First-principles data

orthorhombic WTaCN (space group Pmm2) was studied in DFT (PBE), where its heat of formation equals -0.55 eV/atom.
trigonal AlGa2BN4 (space group P3m1) was studied in PET-OMAD-S (machine-learned potential), where its heat of formation equals -0.76 eV/atom.